{"formula": "PbAl2Se2S2", "sg": "Cccm", "xc": "r2SCAN+rVV10 shifted to the HSE06 gap", "refractive index along the a axis at 589 nm": 2.70, "refractive index nb at 589 nm": 2.89, "refractive index at 589 nm for light polarized along c": 2.75}